First-principles data

HSE06 hybrid DFT run on Nb2CN (P63/mmc, No. 194), Cl-for-C substitution, 1 in every 8 substituted (remark: doubtful: it includes the strain energy of another functional's geometry) finished: substitution energy = 1.17 eV
rSCAN run on ordered Sn0.2Ge0.8 (C2/m, No. 12), In-for-Sn substitution, 1 in every 6 substituted (remark: doubtful: it includes the strain energy of another functional's geometry) finished: substitution energy = -0.18 eV
PET-OMAD-S (machine-learned potential) run on CaSc2In3 (P4/mmm) finished: bulk modulus = 55 GPa
DFT (PBEsol) run on ordered Ga0.25Al0.75As0.5Sb0.5 (Cm, No. 8) finished: hole mass (harmonic mean over directions) = 0.154 m_e, shear modulus (Hill average) = 33.98 GPa, Young's modulus (Hill average) = 85.93 GPa, Poisson's ratio (Hill average) = 0.265, Vickers hardness (empirical estimate) = 5.131 GPa, longitudinal speed of sound in a polycrystal = 4.923 km/s
DFT-LDA run on CaRhZn (Pnma, No. 62), (010) surface plane, slab thickness = 4.4 Å finished: work function = 2.57 eV
HSE06 hybrid DFT run on KNaHg2Br6 (R-3), neutral Br vacancy, 40-atom cell finished: calculated widest gap near the Fermi level = 1.599 eV, calculated gap between filled and empty levels = 1.028 eV, net spin moment of the cell = 1 μB, largest spin moment on one atom = 0.407 μB
r2SCAN meta-GGA run on Na2B2Se7 (P-1) finished: lattice constant a = 6.766 Å, lattice constant b = 8.218 Å, lattice constant c = 11.08 Å
DFT-LDA run on U2Co2Sn (P4/mbm, No. 127), (100) surface plane, slab thickness = 7.2 Å finished: magnetic moment = 0.52 μB/atom
r2SCAN+rVV10 run on Cu2ZrS3 (C2/m, No. 12) finished: volume = 18.4 Å³/atom
DFT (PBEsol) run on CoAl6Ge2 (P-62m, No. 189), (10-10) surface plane, slab thickness = 17.2 Å finished: work function = 4.08 eV
HSE06 hybrid DFT run on Pt3Ag2Cu2 (P-1, No. 2) finished: density of states within about 0.4 eV of the Fermi level = 0.404 states/eV per atom
r2SCAN meta-GGA run on rock-salt NbC (Fm-3m), Cu substituting for Nb, 1 in 16 finished: density of states within about 0.4 eV of the Fermi level = 0.391 states/eV per atom
optB88-vdW run on ordered Cd0.25Hg0.75Se0.75Te0.25 (R3m, No. 160), Bi-for-Hg substitution, 1 in every 12 substituted (remark: doubtful: it includes the strain energy of another functional's geometry) finished: substitution energy = 0.39 eV
r2SCAN+D3(BJ)-ATM run on HfZr2 (P6/mmm, No. 191) finished: formation energy = -0.05 eV/atom
DFT (PBEsol) run on MgMoF6 (R-3, No. 148), neutral Ar interstitial, cell size N_atoms = 32 finished: largest shift of a host atom = 0.174 Å
HSE06 hybrid DFT run on In4Ga3As6Sb (Cm) finished: calculated gap between filled and empty levels = 0.071 eV